First-principles data

| Crystal | Symmetry | Case | Method | Remark | Result |
|---|---|---|---|---|---|
| NbPd2 | I4/mmm, no. 139 | (110) slab, t_film = 4.7 Å | HSE06 | doubtful: it includes the strain energy of another functional's geometry | E_surf 1.85 J m⁻² |
| CLaSc | Pmmn, no. 59 | (010) slab, t_film = 13.7 Å | r2SCAN | - | work function φ 2.65 eV |
| Mn2GaGe | I4mm | (110) surface, 3.8 Å film | HSE06 | - | computed band gap 0.00 eV |
| Au14InZn | P4/mmm, no. 123 | - | optB88-vdW | - | N(E) within ~0.4 eV of E_F 0.314 states/eV per atom |